Simulation summary

Cd3Sn2SeTe4 [Imm2, No. 44] | PET-MAD-S 1.6 (machine-learned potential) | lowest Γ-point phonon frequency excluding acoustic modes (imaginary reported as negative): -54.54 cm-1
Cu7Si2 [P-3m1], at 12 GPa | HSE06 hybrid DFT | D(E) averaged from about 0.2 eV below to about 0.2 eV above E_F: 0.173 states/eV per atom
Ag6CdGa [P4/mmm, No. 123] | HISS | calculated E_g: 0.00 eV
LaCoAs [I41md, No. 109], at the lattice parameters of LaPtAs | MACE-MPA-0 (machine-learned potential) | elastic modulus C44: 32.17 GPa | ν_VRH: 0.226 | longitudinal sound velocity v_l (polycrystalline): 3.787 km s⁻¹ | shear sound speed (polycrystalline): 2.252 km s⁻¹ | Debye temperature derived from elastic moduli: 260.7 K
Pt5Ge [C2/m, No. 12] | PET-MAD-S 1.6 (machine-learned potential) | lowest Γ-point phonon frequency excluding acoustic modes (imaginary reported as negative): -38.86 cm-1
alpha-KrF2 [I4/mmm, No. 139], under 1.5 GPa pressure | DD-RSH-CAM | calculated E_g: 8.51 eV
Mo3SSe5 [Cm, No. 8], biaxially strained by -0.75% in the (001) plane | r2SCAN+D3(BJ) | direction-averaged hole mass m_h (harmonic mean): 0.851 m0 | strain energy per atom: 1.089 meV/atom | direction-averaged in-plane stress σ_ip (positive for tension): -1.003 GPa
Mo12As3P [Fm-3] | r2SCAN meta-GGA | enthalpy of formation: -0.05 eV atom⁻¹